Within TASK, a neutral Ta vacancy (site 1 of 2) in Ta3V2N5 (P-6m2) (40-atom cell) is found to have a D(E) averaged from about 0.4 eV below to about 0.4 eV above EF of 0.160 states/eV per atom.